Crystal, Space group, Method, Result
EuOs₄B₄, No. 86, r2SCAN, DOS(EF) (with SOC) 0.63 per eV per atom
Sc2PtGa, P4/mmm, r2SCAN, DOS(EF) (with SOC) 0.38 per eV per atom
V₂CoPt, No. 123, r2SCAN, DOS(EF) (with SOC) 0.82 per eV per atom; spin-orbit-corrected cohesive energy E_coh 5.10 eV/atom
Mn₃Te₄, No. 12, r2SCAN, DOS(EF) (with SOC) 0.40 per eV per atom
In9Ga2Bi, P4/mmm, r2SCAN, DOS(EF) (with SOC) 0.46 per eV per atom
Ti₂Ni₃Sn₂, No. 160, r2SCAN, DOS(EF) (with SOC) 0.49 per eV per atom
SrPdSn2, Cmcm, r2SCAN, DOS(EF) (with SOC) 0.32 per eV per atom
Li2Pd5Sn, I4/mmm, r2SCAN, DOS(EF) (with SOC) 0.32 per eV per atom
La₂Au₄ZnSi₃, No. 115, r2SCAN, DOS(EF) (with SOC) 0.36 per eV per atom
Hf₂Co₃Zn₂, No. 12, r2SCAN, DOS(EF) (with SOC) 0.24 per eV per atom; spin-orbit-corrected cohesive energy E_coh 4.37 eV/atom
Ti₃PtAl₂C, No. 227, r2SCAN, DOS(EF) (with SOC) 0.68 per eV per atom; spin-orbit-corrected cohesive energy E_coh 5.80 eV/atom
HfMnSi, No. 139, r2SCAN, DOS(EF) (with SOC) 0.59 per eV per atom; spin-orbit-corrected cohesive energy E_coh 5.30 eV/atom